KNa2IrCl6 in R3; r²SCAN+rVV10; E(VB) − E(VB−1) 0.01 eV
C20H10F6 in C2/c; r²SCAN+rVV10; E(VB) − E(VB−1) 0.00 eV
CsSb2O4(PO4) in C2/m; r²SCAN; E(VB) − E(VB−1) 0.00 eV
MgHg2Se2S in Cmc2_1; r²SCAN+rVV10; E(VB) − E(VB−1) 0.00 eV